Computed values

Compound, Case, Method, Remark, Result
a regular O atom near the interface of amorphous Al2O3 on amorphous In3GaZn2O8, "4.2 Å into the amorphous In3GaZn2O8 from interface 2, total charge +1, reaction: O-H → H on another O, sought towards the channel's middle", HISS, one path at one site in one model; the products have a lower arrangement; not checked against measurements, "reverse activation energy 0.56 eV; reaction energy, ΔE -0.25 eV"
"2×1-reconstructed Si(001) with rebonded SB steps, otherwise H-terminated", "reaction PH2* + H* → PH* + H2(g) (elimination from an adsorbed fragment; the group's H leaves with the other site's H) at two neighbouring rebonded atoms at a step's foot (Si-PH2 and Si-H), surface supercell of 4.73 nm²", HSE06-D3(BJ)//r2SCAN+rVV10, not checked against measurements; the path's product lies well above the lowest; the saddle may be that of another motion, reverse barrier from the adsorbed products 0.05 eV
α-cristobalite SiO2(101) with 4.9 single Si-OH groups per nm², "reaction O-AlMe2* → O-Al(CH2)* + CH4 (hydrogen transfer between ligands; following O-H* + AlMe3 → O-AlMe2* + CH4; the grafted Al is bonded to one O and one OH of the surface), surface supercell of 1.63 nm²", ωB97M-V//r2SCAN+rVV10, not checked against measurements; a lower path may exist; other bonds change too, reverse barrier from the adsorbed products 4.42 eV
Ru(0001) with 1.0 Cl per nm² on its terrace, "etch step *RuO3 + *Cl → RuO3Cl(g) (the Ru is an adatom, and takes Cl from the terrace), 1.01 nm² cell", rev-vdW-DF2//r2SCAN+rVV10, not checked against measurements; a higher saddle may lie on the way; a lower path may exist; a structure isn't fully relaxed; its electronic state is in doubt, reverse barrier from the adsorbed products 0.44 eV